Computed values

Crystal & Space group & Case & Functional & Result \\
\hline
(100)-oriented HfAu$_{4}$Ga surface & Cmmm & t$_{film}$ = 4.9 Å & HSE12s & work function 4.72 eV \\
Mg$_{3}$ZnPt$_{6}$Si$_{2}$ & R3m & - & LDA & density of states within about 0.4 eV of the Fermi level 0.257 states/eV per atom \\